{"compound": "TaNb2Ge6(001) slab", "space_group": "C222, no. 21", "system": "6.7 Å slab", "method": "BEEF-vdW", "D(E) averaged from about 0.2 eV below to about 0.2 eV above EF [states/eV per atom]": 0.942}
{"compound": "InGa3N2Sb2", "space_group": "C2, no. 5", "system": "Sn_Sb center, 25% Sn-doped", "method": "r2SCAN+SOC", "D(E) averaged from about 0.4 eV below to about 0.4 eV above EF [states/eV per atom]": 0.216}
{"compound": "Ti2Ga", "space_group": "I4/mmm", "system": "Zr substituting for Ti, 1 in 18", "method": "DFT (r2SCAN)", "substitution energy E_sub [eV]": 0.3}
{"compound": "Ta8Zn", "system": "film, in (110) orientation,, approx. thickness 14 Å, Ti instead of the outermost Ta", "method": "DFT (r2SCAN)", "D(E) averaged from about 0.2 eV below to about 0.2 eV above EF [states/eV per atom]": 0.943, "spin polarization near EF [%]": -6.06, "highest spin magnetic moment among all atomic sites [Bohr magnetons]": 1.154}